Computed values

Formula	Space group	Method	Result
Cu2UO2Cl4	I4/m	r2SCAN+D4	net magnetization 0.0 μB/atom
LiInSnO4	Imma	HSE06	computed band gap 3.9 eV
HoScB4	Pmmm	a learned potential, at 300 K with vibrations, on a structure that the potential relaxed and DFT didn't	volume at 300 K from a machine-learned potential including vibrational effects 11.00 Å³ per atom
CaPdF4	I41/a	r2SCAN	net magnetization 0.0 μB/atom